1. La6TiNbBi10 (P-31m): PET-OMat-S (machine-learned potential) shear modulus (VRH average) 25.60 GPa, VRH Young's modulus 66.21 GPa, maximum phonon frequency at Γ (simulation cell) 178.0 cm-1, mixing enthalpy with respect to P63/mcm La3TiBi5 and P63/mcm La3NbBi5 -0.843 meV/atom, Poisson's ratio (Voigt–Reuss–Hill average) 0.293, speed of sound (longitudinal, polycrystalline) 3.058 km/s
2. InGaO3 II, Bi replacing In, 1 in 6: HSE computed largest Eg near the Fermi energy 2.664 eV, computed occupied-unoccupied gap 2.664 eV; vs experimental value: undoped InGaO3 (β-Ga2O3 type, C2/m): band gap = 3.3 eV (approximate)